First-principles data

crystal, space group, case, functional, result, expt.
KLuW2O8, C2/c, "neutral O vacancy (site 2 of 4), 24-atom cell", HSE, calculated widest gap in the density of states around EF 2.639 eV; calculated energy gap between occupied and unoccupied states 1.667 eV; net spin magnetic moment per cell 2 Bohr magnetons; largest atomic spin magnetic moment 0.682 Bohr magnetons, -
AlSc3O6, C2/m, "zirconium-for-scandium substitution (5-fold site), 1 in every 12 substituted", GGA-PBEsol, calculated widest gap in the density of states around EF 3.127 eV; calculated energy gap between occupied and unoccupied states 0.087 eV, -
GeSi15, Amm2, -, r²SCAN, calculated widest gap in the density of states around EF 0.756 eV; calculated energy gap between occupied and unoccupied states 0.756 eV, -
VFr2OF5, I4mm, "sulfur-for-oxygen substitution, 1 in every 4 substituted", HSE, calculated widest gap in the density of states around EF 3.048 eV; calculated energy gap between occupied and unoccupied states 3.048 eV, -
tetragonal perovskite strontium hafnium oxide, -, "titanium-for-hafnium substitution, 1 in every 6 substituted", GW (G₀W₀@r2SCAN), calculated widest gap in the density of states around EF 4.824 eV; calculated energy gap between occupied and unoccupied states 4.824 eV, "undoped SrHfO3 (cubic perovskite, Pm-3m): band gap = 6.1 eV"
In3Ga2Al3P8, Pm, "Tl substituting for In (site 2 of 3), 16.7% Tl", GGA-PBEsol, calculated widest gap in the density of states around EF 1.076 eV; calculated energy gap between occupied and unoccupied states 1.076 eV, -
RhTeBr, P3m1, "Mn substituting for Rh, 1 in 9", r²SCAN, calculated widest gap in the density of states around EF 0.401 eV; calculated energy gap between occupied and unoccupied states 0.000 eV, -
TaS4, C2/c, -, HSE06+D3(BJ), calculated widest gap in the density of states around EF 1.117 eV; calculated energy gap between occupied and unoccupied states 1.117 eV, -